Formula; System; Theory; Remark; Decadic logarithm of the uptake rate ratio r(W(110))/r(SiO₂) at 150 °C; Decadic logarithm of the uptake rate ratio r(W(110))/r(SiO₂) at 250 °C; Decadic logarithm of the uptake rate ratio r(W(110))/r(SiO₂) at 350 °C
bare W(110) as against amorphous SiO₂ with 4.1 × 10¹⁴ OH/cm²; "initial uptake of HfI4 after the inhibitor aniline (100 Pa; a full layer wherever it stays), precursor pressure at the surface 10 Pa"; transition-state theory on r2SCAN+rVV10 (no better than guessing on published processes); "this method missed its lab check on sticking probabilities; first steps on ideal surfaces, not a film's selectivity; one patch of a glass that a learned potential made; the reference surface relaxed to a lower form; the slab has a lower form; this approach missed its lab check on selectivity; uptake on W(110) may be too high"; 0.0; 0.0; 0.0